{"formula": "CrTiF8", "sg": "P-1", "xc": "r2SCAN+U+rVV10", "remark": "the magnetic order is undecided", "largest local moment [Bohr magnetons]": 1.55, "magnetic polarization J [T]": 0.19, "lowest energy among non-FM spin configurations, referenced to FM [meV per magnetic atom]": 0.0}
{"formula": "BiB2Se6", "sg": "P-1", "xc": "r2SCAN+rVV10", "density [g cm⁻³]": 4.88, "energy above the convex hull of competing phases [meV per atom]": 34, "E_coh [eV per atom]": 3.69}
{"formula": "beta-FeSe", "sg": "P4/nmm", "xc": "r2SCAN+rVV10", "largest local moment [Bohr magnetons]": 3.05, "magnetic polarization J [T]": 0.00, "lowest energy among non-FM spin configurations, referenced to FM [meV per magnetic atom]": -339.1}
{"formula": "SrSn2Sb2As4", "sg": "P-3m1", "case": "start: HSE06", "xc": "G₀W₀@HSE06 with spin-orbit coupling", "class margin from G₀W₀ quasiparticle energies [eV]": 0.12, "E_inv (G0W0, negative for inverted bands) [eV]": -0.75, "lasting inversion energy from one-shot GW [eV]": -0.12}
{"formula": "Cu4ZnS3", "sg": "C2", "xc": "DFT-r2SCAN", "average volume per atom [Å³/atom]": 16.0}
{"formula": "Te2S3", "sg": "P1", "xc": "r2SCAN+rVV10", "density [g cm⁻³]": 3.92, "energy above the convex hull of competing phases [meV per atom]": 24, "E_coh [eV per atom]": 2.82}
{"formula": "Y3Fe4Si6", "sg": "Cmmm", "xc": "DFT-r2SCAN", "bulk modulus K [GPa]": 121}
{"formula": "Co6RhPd", "sg": "Fm-3m", "case": "double counting: fixed, bands: pbesol, kelvin: 600", "xc": "PBEsol+DMFT at 600 K with a fixed double counting", "spectral weight on magnetic ions normalised to the total at the poorer edge of the DMFT energy gap, assigned 0 if there is no gap or a broad band sets it [%]": 0.00}
{"formula": "CrZr2AsSe4", "sg": "P3m1", "xc": "r2SCAN+rVV10", "largest local moment [Bohr magnetons]": 2.90, "magnetic polarization J [T]": 0.00, "absolute DOS spin polarization at E_F [%]": 37, "lowest energy among non-FM spin configurations, referenced to FM [meV per magnetic atom]": -82}
{"formula": "Sr2SbF", "sg": "Cmcm", "xc": "PET-MAD, harmonic, on a structure that the potential relaxed and DFT didn't", "MLIP-predicted lowest ω_opt(Γ) (< 0 if imaginary) [1/cm]": 53, "ML-potential frequency of the top Gamma-point phonon excluding the LO shift [1/cm]": 288, "lowest vibrational wavenumber among modes that double the unit cell (machine-learned force field, negative when imaginary) [1/cm]": 34, "frequency of the most unstable phonon mode with a machine-learned interatomic potential (negative, or 0 if all modes are stable) [1/cm]": 0, "phonon ω_max (MLIP) [1/cm]": 314, "mean phonon frequency ⟨ω⟩ (MLIP) [1/cm]": 139}
{"formula": "Sr3Nb4O12", "sg": "Im-3", "xc": "DFT-r2SCAN", "enthalpy of formation [eV per atom]": -3.12}
{"formula": "Hf3FeCo2N", "sg": "Fd-3m", "xc": "DFT-r2SCAN", "enthalpy of formation [eV per atom]": -0.78}
{"formula": "Mg7Ga4", "sg": "P-6m2", "xc": "DFT-r2SCAN", "energy release (−ΔE) on reactive uptake of N2 [eV per molecule]": 4.27, "N2 uptake by weight in the first reaction step [%]": 6.2}
{"formula": "SrY2O4 (strontium yttrate)", "sg": "Cmcm", "case": "spin polarisation off", "xc": "DFT-r2SCAN", "enthalpy of formation [eV per atom]": -3.59}
{"formula": "wurtz-stannite Ag2CdGeS4", "xc": "DFT-r2SCAN", "enthalpy of formation [eV per atom]": -0.45}
{"formula": "BaZrSnO5", "sg": "I-4m2", "xc": "DFT-r2SCAN", "average volume per atom [Å³/atom]": 14.2}
{"formula": "Li10Rh2H7", "sg": "P3m1", "xc": "DFT-r2SCAN", "enthalpy of formation [eV per atom]": -0.36}
{"formula": "Mn4OsIr2Ga", "sg": "I4/mmm", "xc": "DFT-r2SCAN", "magnetic moment [μB/atom]": 0.00}
{"formula": "NiAl2O5", "sg": "Pnnm", "xc": "r2SCAN+U", "average volume per atom [Å³/atom]": 11.7}
{"formula": "Ga3Al10O17", "sg": "C2/m", "case": "element: Ga", "xc": "r2SCAN, with a core hole", "average Ga 2p3/2 binding energy (core-hole method) [eV]": 1118.26, "span of 2p3/2 XPS binding energies over all gallium sites [eV]": 1.71}
{"formula": "TcAu2Tl5", "sg": "I4/mcm", "xc": "DFT-r2SCAN", "enthalpy of formation [eV per atom]": 0.27}
{"formula": "Hf2VO6", "sg": "P42/mnm", "xc": "r2SCAN+U", "rigidity modulus [GPa]": 112, "Young's modulus [GPa]": 289}
{"formula": "NiTi2NbN5", "sg": "C2/m", "xc": "DFT-HSE06", "enthalpy of formation [eV per atom]": -1.08}
{"formula": "MoOBr2 (molybdenum oxide dibromide)", "sg": "Immm", "case": "bands: r2scan, kelvin: 600", "xc": "r2SCAN+DMFT on the frontier bands at 600 K", "instantaneous local magnetic moment along one axis from DMFT on the frontier bands [Bohr magnetons]": 1.27}
{"formula": "LaVF7", "sg": "P21/c", "xc": "r2SCAN+U+rVV10", "density [g cm⁻³]": 4.58, "energy above the convex hull of competing phases [meV per atom]": 7}
{"formula": "Nb3Mn6GaGe2", "sg": "Immm", "xc": "DFT-r2SCAN", "average volume per atom [Å³/atom]": 14.8}
{"formula": "NiPd5Tl2H2", "sg": "P4/mmm", "case": "double counting: fixed, bands: r2scan, kelvin: 600", "xc": "r2SCAN+DMFT at 600 K with a fixed double counting, paramagnetic", "band gap of the paramagnetic state from DMFT [eV]": 0.0, "DMFT mass enhancement": 1.37, "DMFT electronic specific heat coefficient per formula unit [mJ/(mol K²)]": 4.4, "largest persistent on-site moment along one axis in the paramagnetic DMFT solution [Bohr magnetons]": 0.11, "largest DMFT instantaneous on-site magnetic moment (z component) [Bohr magnetons]": 0.97}
{"formula": "Ta2Te5", "sg": "P21/m", "xc": "r2SCAN+rVV10", "average volume per atom [Å³/atom]": 27.4}
{"formula": "Fe3IrCd", "sg": "Pmma", "xc": "DFT-r2SCAN", "average volume per atom [Å³/atom]": 14.3}
{"formula": "NiZn2As2Br2", "sg": "P-3m1", "xc": "r2SCAN+rVV10", "average volume per atom [Å³/atom]": 21.9}
{"formula": "AgCu2AsS4", "sg": "I-42m", "xc": "DFT-r2SCAN", "magnetic moment [μB/atom]": 0.00}
{"formula": "LiMnPO4", "sg": "Pnma", "xc": "PBEsol+DMFT at 600 K, paramagnetic", "largest DMFT instantaneous on-site magnetic moment (z component) [Bohr magnetons]": 4.89, "largest persistent on-site moment along one axis in the paramagnetic DMFT solution [Bohr magnetons]": 4.90, "calculated energy gap of the paramagnetic state from dynamical mean-field theory [eV]": 5.7}